First-principles data

DFT (PBEsol) run on AgAlGeO4 [I-4], +1.2% biaxial strain in the (001) plane finished: hole effective mass (harmonic mean over directions) = 4.314 m_0, ΔE vs. the undeformed cell = 0.885 meV/atom, mean in-plane stress (negative in compression) = 0.928 GPa
DD-PBE0 run on Sr2MgTe3 [P-3m1] finished: calculated direct gap Eg,dir = 2.825 eV
DFT (PBEsol) run on AlMo₆Nb [P4/mmm, #123], +3% biaxial strain in the (001) plane finished: volume = 15.9 Å³/atom
DFT (PBEsol) run on Ti3Si2GeN8 [Cm], at 10 GPa finished: volume = 9.6 Å³/atom